DFT results

PtMg₃Si₃Ge₂ (P6̄2m, hexagonal); PET-OMAD-S (machine-learned potential); wavenumber of the lowest-lying optical phonon at the Brillouin zone centre (negative if imaginary): 37.07 cm-1